DFT results

When the (001) surface of Sc2InN3 in P4/nmm (13.6 Å film) is calculated with DFT-HSE06, the electron affinity χ is 3.42 eV.